Calculated properties

Compound	Case	Method	Remark	Bond dissociation energy at 0 K [eV]
LaCl₂Br → LaClBr + Cl (gas phase)	-	r²SCAN-D4//ωB97X-D3(BJ)	not checked against measurements	5.28
the gas-phase dissociation BCl2(OiPr) → BCl2 + OiPr	-	PBE0-D3(BJ)//ωB97X-D3(BJ)	not checked against measurements	5.68
the gas-phase dissociation IrO2Cl → IrO2 + Cl	-	B2GP-PLYP-D3(BJ)//ωB97X-D3(BJ)	not checked against measurements	3.54
SnH₂Br₂ → SnH₂Br + Br (gas phase)	-	CCSD(T)//ωB97X-D3(BJ)	not checked against measurements	3.31
gas-phase reaction Sr(allyl) → Sr + allyl	-	B2GP-PLYP-D3(BJ)//ωB97X-D3(BJ)	not checked against measurements	1.56
gas-phase dissociation MoO(acac) → Mo(acac) + O	acac: acetylacetonato	ωB97M-V//ωB97X-D3(BJ)	not checked against measurements; a ground state's spin is unsure	7.13
bond breaking in a free YBr molecule to give neutral Y and Br atoms	-	r²SCAN-D4//ωB97X-D3(BJ)	not checked against measurements; includes a large, rough spin-orbit shift; an atom's spin-orbit lowering may be too small	4.32
TiCl₂(NH₂) → TiCl(NH₂) + Cl (gas phase)	-	PBE0-D3(BJ)//ωB97X-D3(BJ)	not checked against measurements	4.80
V(O)H₃ → VH₃ + O (gas phase)	-	r²SCAN-D4//ωB97X-D3(BJ)	not checked against measurements	6.59
Co(CO)(NO) + PF₃ dissociation channel of the isolated Co(CO)(NO)(PF₃) molecule	-	B2GP-PLYP-D3(BJ)//ωB97X-D3(BJ)	not checked against measurements	1.33
Rh(CO) + NH₃ dissociation channel of the isolated Rh(CO)(NH₃) molecule	-	r²SCAN-D4//ωB97X-D3(BJ)	not checked against measurements	1.42
gas-phase dissociation InH3(PMe3) → InH2(PMe3) + H	-	CCSD(T)//ωB97X-D3(BJ)	not checked against measurements	3.12